Tl6Hg3SeS2 [C2/m] by r2SCAN+rVV10 → interband ε2 (0.5 eV) 2.2, interband ε2 (0.75 eV) 1.3, interband ε2 (1 eV) 1.5, interband ε2 (1.25 eV) 2.6, interband ε2 (1.5 eV) 6.4, interband ε2 (2 eV) 10
terbium indium nitride Tb3InN [Pm-3m] by r²SCAN → interband ε2 (3 eV) 12, interband ε2 (5 eV) 6.8
Sr3Ca12Zn intermetallic [P4/mmm] by r²SCAN → interband ε2 (3 eV) 2.5, interband ε2 (5 eV) 2.7
Tl2SnTe5 [I4/mcm] by r2SCAN+rVV10 → interband ε2 (3 eV) 15, interband ε2 (5 eV) 7.9